First-principles data

Compound  Symmetry  Method  Maximum ρλ over the transport axes [×10⁻¹⁶ Ω m²]
RhInSn2  Cmcm  DFT (r2SCAN)  26.0
Ca4MgZn3  R-3m  DFT (r2SCAN)  13.1